DFT results

## Na3InCl6 (R-3, #148), neutral Cl vacancy, periodic cell with 30 atoms
GGA-PBEsol results
calculated largest spacing between adjacent energy levels near the Fermi level: 2.323 eV
calculated energy gap between occupied and unoccupied states: 0.232 eV

## double perovskite Ba2InSbO6, Ga substituting for In, 1-in-4 replacement
r²SCAN results
lattice parameter a: 8.242 angstrom
⟨d⟩ from the doped site to its 6 NNs: 2.070 angstrom
per-atom volume change ΔV/V0: -1.929 %

## La2Sb (P4/nmm, #129)
LDA results
electronic density of states near the Fermi level (within about 0.2 eV): 1.141 states/eV per atom

## BaMo3Se3 (P63/m)
TPSS results
remark: doubtful: it includes the strain energy of another functional's geometry
ΔEf: -0.87 eV per atom